Computed values

Within transition-state theory on r²SCAN+rVV10 (no better than guessing on published processes), the initial uptake of Mo(CO)6 after the inhibitor methanesulfonic acid (100 Pa; a layer with a one-molecule gap in each cell wherever it stays) on clean Mo(110) surface versus an a-SiO2 surface with 4.1 OH groups per nm² (p_precursor = 10 Pa) (remark: this method missed its lab check on sticking probabilities; first steps on ideal surfaces, not a film's selectivity; one patch of a glass that a learned potential made; the slab has a lower form; this approach missed its lab check on selectivity; uptake on Mo(110) may be too low) is found to have a decadic logarithm of the uptake rate ratio r(Mo(110))/r(SiO2) at 150 °C of -3.2 and a decadic logarithm of the uptake rate ratio r(Mo(110))/r(SiO2) at 250 °C of -3.4.